When the Mg-vacancy pair (Mg_Ga–v_Ga) in gallium mononitride (μ_tot(q = +2) = 2 μB, μ_tot(q = +1) = 1 μB) is calculated with HISS + one-dimensional multiphonon theory with HSE06 coupling (remark: the same atoms are lower as another defect; such values missed their lab check badly, and real capture can be far faster), the direct multiphonon capture cross-section at 300 K (hole capture at charge +1) is 4.1e-18 cm².

We ran HISS + one-dimensional multiphonon theory with HSE06 coupling on the Si-W pair (Si_Hf–W_Hf) in baddeleyite-type hafnium(IV) oxide (total magnetic moment 1 μB for q = -1 and 2 μB for q = -2, metastable configuration at q = -1) (remark: may be a broken-symmetry spin state; a lower electronic state was found; other routes probably dominate; such values missed their lab check badly, and real capture can be far faster) and found that its direct multiphonon capture cross-section at 300 K (electron capture at charge -1) is 5.4e-19 cm².